Calculated properties

compound, symmetry, system, method, remark, result
Mo2C (dimolybdenum carbide), Pbcn, "Sb interstitial migration, axes a < c < b", PBEsol on r²SCAN geometries, not checked against measurements, "Em along [001] 0.86 eV; 3D migration barrier 2.31 eV; formation energy of the highest transition state for Sb migration, referenced to bulk Sb 8.23 eV"
a-Ga-Zn-O (cation ratio Ga:Zn = 1:1), -, "Zn atom (bonded to 4 O; 3.44 Å from the defect) at interstitial H (charge -1; as H on metal; nearest metals Zn at 1.7 Å, Zn at 1.7 Å, Ga at 2.6 Å, Ga at 3.0 Å and Zn at 3.4 Å)", LAK on r²SCAN geometries, such values missed their lab check; a learned potential made the glass; the structure isn't a minimum in HSE06; usually not the lowest form at this charge, C_Q (e²qQ/h) of ⁶⁷Zn 21.2 MHz
ZrSi2, Cmcm, "free-standing 1.73 nm thick (010) film, 11 atomic layers, both faces Si-terminated and cut 2.14 Å above the next Zr layer, 300 K, current along [100]", r2SCAN, not checked against measurements, ballistic conductance per unit width at E − EF = -0.2 eV 12.7 G₀/nm; ballistic conductance per unit width at E − EF = -0.1 eV 12.3 G₀/nm; ballistic conductance per unit width at E − EF = +0.1 eV 11.5 G₀/nm; ballistic conductance per unit width at E − EF = +0.2 eV 11.4 G₀/nm
InP, F-43m, "As on In's site at the In core of the 90° Shockley partial, Burgers vector 1/6⟨112⟩, line along ⟨110⟩, glide plane (111), core structure: glide set, with the double-period reconstruction, one defect per 16.7 Å of line", HSE06 on r²SCAN geometries, not checked against measurements, "thermodynamically stable defect charge state at the core, EF at 64% of the band gap above the VBM 2 e; stable q (bulk site, EF 64% of the way from VBM to CBM) 1 e; charge transition level ε(+2/+1) in the bulk, relative to the VBM 0.63 eV; charge transition level ε(+1/0) in the bulk, relative to the VBM 0.91 eV"
YF3 (010), -, "reaction Y* + 3 F* + 3 H(Me2amd)(g) → Y vacancy + Y(Me2amd)3(g) + 3 HF(g) (Me2amd = N,N'-dimethylacetamidinate) at a top Y atom (originally bonded to 8 F), 1.66 nm² cell", r²SCAN+rVV10, this method missed its lab check on which materials etch, overall reaction energy per atom removed 7.62 eV
β-Si3N4(0001) surface with 6.0 NH2 and 6.0 NH groups per nm², -, "Si atom (in H8NSi3; bonded to 2 H and N, and to N of the surface) of the adsorbed product of the step N-H* + SiH3(NSi2H6) → N-SiH2(NSi2H6)* + H2, coverage 0.67 per nm²", r²SCAN ΔSCF on r²SCAN+rVV10 geometries, not checked against measurements; the product may have lower forms, Si 2p3/2 core-level shift (CLS) referenced to Si coordinated by 3 H and N in gas-phase SiH3(NSi2H6) -1.78 eV; initial-state Si 2p3/2 CLS vs. Si bonded to 3 H and N in gas-phase SiH3(NSi2H6) -0.60 eV; final-state (screening) contribution to the Si 2p3/2 core-level shift relative to Si bonded to 3 H and N in gaseous SiH3(NSi2H6) -1.18 eV
alpha-Al2O3, R-3c, "La on Al's site next to Si on Al's site, charge 0, spin 1/2, about C1 symmetry, nucleus: O with 1 Si at 1.69 Å and 3 Al at 1.89 to 2.10 Å, 1.69 Å from the atom with the most spin", r²SCAN on HSE06 geometries, "this charge is never the stable one; the sign means little, as η is near 1", ¹⁷O quadrupole coupling constant -2.98 MHz
amorphous In-Ga-Zn oxide (In:Ga:Zn = 3:2:1), -, "O atom (bonded to 1 In, 1 Ga and 1 Zn; 3.78 Å from the defect) at interstitial H (charge -1; as H on metal; nearest metals In at 1.8 Å, Ga at 2.5 Å, Zn at 2.7 Å, In at 3.0 Å and Ga at 3.1 Å)", LAK on r²SCAN geometries, "such values missed their lab check; a learned potential made the glass; usually not the lowest form at this charge; the sign means little, as η is near 1", ¹⁷O quadrupole coupling C_Q (eQV_zz/h) 4.87 MHz
an O vacancy near the interface of HfO2/SiO2 on Si(001) (model 2), -, "2.0 Å into the amorphous HfO2 from interface 3, the second interface of SiO2 with HfO2, at a site bonded to 3 Hf", HISS, one site in one model; shallow levels aren't counted; the defect moves or rebonds away from this site; a lower structure may be missing, stable charge state throughout the Si band gap 2 e
monolayer ZrS2 on a polar monolayer of CuGaP2Se6, -, "√3×√3 on 1×1 cells, rotated by 30°, the polar layer strained to fit, the polar layer's dipole away from ZrS2, which lies on its side without the Cu", rev-vdW-DF2, not checked against measurements, calculated band gap Eg 0.49 eV
[WO2Cl2(H2O)2](aq) + e⁻ ⇌ [WOCl2(OH)2(H2O)]⁻(aq), -, -, ωB97M-V/C-PCM//B3LYP-D4 with no outer waters and a literature proton hydration energy, the same calculation in ωB97M-V/SMD missed its lab check, standard reduction potential E° versus the standard hydrogen electrode 0.26 V
GaP (gallium(III) phosphide), F-43m, "substitutional Te on the P site at the Ga core of the Lomer edge dislocation, Burgers vector 1/2⟨110⟩, line along ⟨110⟩, glide plane (001), core structure: 5/7 ring, one defect per 15.4 Å of line", HSE06 on r²SCAN geometries, "the same calculation in r2SCAN missed its lab check in Si; includes the potential of a charged line, which depends on the cell; the crystal between the cell's cores is strongly sheared", "segregation energy to the dislocation with EF at VBM + 0.5 eV, sign chosen so that positive means attraction 1.27 eV; segregation energy to the dislocation with EF at VBM + 1.59 eV, sign chosen so that positive means attraction 1.27 eV"